Calculated properties

| Formula | Symmetry | Functional | Largest thickness-shear coupling k² [%] | Thin-film piezo coefficient e31f (max.) [C/m2] | Highest piezoelectric harvester figure of merit [GPa] |
|---|---|---|---|---|---|
| Cu₂InAlSe₂S₂ | C2 | r2SCAN meta-GGA | 0.8 | 0.20 | 0.43 |
| Sm3TaO7 | C2221 | r2SCAN meta-GGA | 0.2 | 0.24 | 0.27 |
| TiP₂Se₆ | R3 | r2SCAN+rVV10 and r2SCAN | 0.2 | 0.10 | 0.08 |
| WO2(SeO3) | Cc | r2SCAN meta-GGA | 30.9 | 1.59 | 14.4 |
| Sr₂Ca₂BiSbO | I4mm | r2SCAN+rVV10 and r2SCAN | 0.5 | 0.14 | 0.11 |
| HfGeTe₄ | Cmc2₁ | r2SCAN+rVV10 and r2SCAN | 3.7 | 0.23 | 0.46 |
| Cs4SrSn3Se9 | R3 | r2SCAN+rVV10 and r2SCAN | 0.4 | 0.11 | 0.15 |
| HfOS | P2₁3 | r2SCAN meta-GGA | 4.1 | 0.74 | 3.9 |